Simulation summary

Formula; Theory; Remark; Mass density [g/cm³]; Young's modulus (Y) [GPa]; Cation coordination number (mean); Average bond length d_avg [Å]; Energy of formation [eV atom⁻¹]
a-In0.63Mg0.26Sn0.11O1.425; r2SCAN+rVV10; a learned potential made the glass; 6.065; 115; 5.44; 2.116; -2.02
amorphous zirconium lanthanum aluminum oxynitride (La/(Zr+La+Al) = 0.28, Al/(Zr+La+Al) = 0.25, N/(N+O) = 0.35); r2SCAN+rVV10; a learned potential made the glass; 5.257; 113; 5.58; 2.204; -2.84
a-Ta0.78Ti0.22O2.39; r2SCAN+rVV10; a learned potential made the glass; 6.853; 100; 5.61; 1.952; -3.08
amorphous hafnium magnesium oxynitride (Mg/(Hf+Mg) = 0.13, N/(N+O) = 0.26); r2SCAN+rVV10; a learned potential made the glass; 9.212; 156; 5.89; 2.114; -3.10